First-principles data

ScBi2SbSe2Te4 [Pm]
functional: HSE06+D3(BJ)
effective mass of electrons: 0.24 m_e

beryllium copper phosphide (BeCuP) [F-43m]
functional: PBEsol+D3(BJ)
C44: 55.63 GPa
Voigt-Reuss-Hill Poisson ratio ν_VRH: 0.340
vL (polycrystal): 6.556 km/s
shear sound speed (polycrystalline): 3.226 km/s
θD from the mean sound velocity: 470.5 K